HSE06 (partly with r²SCAN force constants) + T-matrix run on 3C-SiC, Pt dopant on a C site, neutral (remark: not checked against measurements; from a small supercell, whose images affect the defect strongly) finished: resonance frequency for phonon scattering = 3.2 THz